crystal; symmetry; case; method; wire-grid extinction ratio at 193 nm [dB]; wire-grid transmittance at 193 nm [%]
AlSiTe; #166; -; Meep, on r2SCAN with the gap of HSE06; 18.3; 37
PbHo4C3; #194; -; Meep, on r2SCAN; 18.5; 28
V3AlO9; #15; -; Meep, on r2SCAN+rVV10 with the gap of HSE06; 23.7; 29
Mn3Al5; I4/mmm; -; Meep, on r2SCAN; 16.5; 33
La3Ga3Al2SnO14; P321; -; Meep, on r2SCAN with the gap of HSE06; 5.9; 67
Pd6S; #14; gap: HSE06, wavelength: 193, period: 100, width: 30, height: 150; Meep, on r2SCAN; 11.4; 24
CrHfSi; #62; gap: HSE06, wavelength: 193, period: 100, width: 30, height: 150; Meep, on r2SCAN; 26.2; 28
Ni3InH; Pm-3m; -; Meep, on r2SCAN; 25.8; 28
Cu4Pd; #65; -; Meep, on r2SCAN; 11.1; 24
La3Te2S; #164; gap: HSE06, wavelength: 193, period: 100, width: 30, height: 150; Meep, on PBEsol; 23.4; 29
CoY3O6; #36; gap: G0W0, wavelength: 193, period: 100, width: 30, height: 150; Meep, on r2SCAN with the gap of VASP's G₀W₀@r2SCAN; 10.4; 54
Hg6Hf; #123; -; Meep, on r2SCAN; 3.3; 20
BaLa2O4; Cmce; -; Meep, on r2SCAN with the gap of HSE06; 24.2; 28
B20 FeGe; P213; -; Meep, on r2SCAN; 22.7; 37
Er3Fe5O12; Ia-3d; gap: own, wavelength: 193, period: 100, width: 30, height: 150; Meep, on r2SCAN; 19.7; 32
Mo3InSe3; #176; -; Meep, on r2SCAN+rVV10; 15.9; 31